Computed values

[HSE06 hybrid DFT] monoclinic Cu2MgSnSSe3 (Cm, no. 8): calculated band gap = 1.14 eV